Within rev-vdW-DF2, Hf(NH2)CpCl3 adsorbed on Hf/N-terminated HfN(100) (remark: this method missed its lab check) is found to have a formation energy (against Hf(s), CH4(g), HCl(g), NH3(g) and H2(g)) of -4.29 eV. Within RPBE//rev-vdW-DF2, SiH3SiH2SiH2 adsorbed on Si-terminated MnP-type RhSi(011) (axes b < a < c) precovered with 4.4 CH2CHCH2 per nm² (supercell area of 1.58 nm²) (remark: the same calculation in rev-vdW-DF2 missed its lab check on clean surfaces; a bond is so stretched that an adsorbate may be little more than its pieces; the layer rearranges into a higher form than its reference, and a lower one may exist) is found to have a formation energy (against SiH4(g) and H2(g)) of 0.50 eV and a change in adsorption energy from the clean surface (positive if weaker) of 0.97 eV. oxygen interstitial (O_i) in low-density amorphous InGaZnO4, density 4.75 g/cc (where the defect of charge 0 is a peroxide species, first O coordinated to Zn at 1.92 Å and In at 2.20 Å, second to In at 2.14 and 2.31 Å, EF at the bottom of the conduction band, with respect to 1/2 O2) was studied in HSE06 (relaxed in HSE06) (remark: a learned potential made the glass; not checked against measurements, and a related check on crystals missed; one site in one model; includes a lasting rearrangement of the glass), where its formation energy (charge -2) equals -0.99 eV. Within rev-vdW-DF2, H/MoSi2(112) (tetragonal, Si termination, I precoverage 6.5 nm⁻²) (supercell area of 1.24 nm²) (remark: this method missed its lab check on clean surfaces; the surface itself rearranges; the layer rearranges into a lower form than its reference) is found to have a formation energy (against H2(g)) of -0.05 eV and a change in adsorption energy from the clean surface (positive if weaker) of 0.47 eV.